crystal  system  functional  remark  result
SiO2(101) surface in the α-cristobalite phase with a silanol number of 4.9 OH/nm² (single silanols)  etch step (*O)SiF2(CH3) + HF(g) + NH3(g) → *OH + NH3(g) + SiF3(CH3)(g) (HF breaking the last Si-O back bond, with NH3 as the proton's relay), 1.63 nm² cell  r2SCAN+rVV10  -  slab valence band maximum (VBM) including surface states, relative to vacuum, before reaction -8.14 eV; vacuum-referenced lowest unoccupied eigenvalue of the slab prior to the step -1.44 eV; top of the slab's occupied states relative to vacuum at the end of the step, with any evolved gas removed -8.08 eV; vacuum-referenced energy of the slab's lowest unoccupied state after reaction and desorption of any volatile product -1.54 eV
Si0.5Ge0.5(100)-(2×1), with one F on each dimer atom  etch step (*GeF)(*Si)2SiF + F2(g) → (*GeF)(*Si)SiF2 + *SiF (F2 breaking the Si-Si back bond), at the Si that starts bonded to F at 1.59, Si at 2.35, Si at 2.35 and Ge at 2.47 Å, whose 2.35 Å bond breaks, 1.22 nm² cell  r2SCAN+rVV10  its k-points omit Γ, so the gap may be too wide; one random arrangement of the alloy  slab valence band maximum (VBM) including surface states, relative to vacuum, before reaction -7.05 eV; vacuum-referenced lowest unoccupied eigenvalue of the slab prior to the step -5.64 eV; top of the slab's occupied states relative to vacuum at the end of the step, with any evolved gas removed -7.10 eV; vacuum-referenced energy of the slab's lowest unoccupied state after reaction and desorption of any volatile product -5.47 eV
H-terminated Ge(100)-(2×1) (one H per dimer atom)  etch step (*Ge)2(*GeH)Ge(OH) + H2O(g) + NH3(g) → (*Ge)2Ge(OH)2 + *GeH2 + NH3(g) (H2O breaking the Ge-Ge dimer bond, with NH3 as the proton's relay), 1.28 nm² cell  r2SCAN+rVV10  its k-points omit Γ, so the gap may be too wide; other bonds change too  top of the slab's occupied states relative to vacuum at the end of the step, with any evolved gas removed -4.79 eV; vacuum-referenced energy of the slab's lowest unoccupied state after reaction and desorption of any volatile product -3.33 eV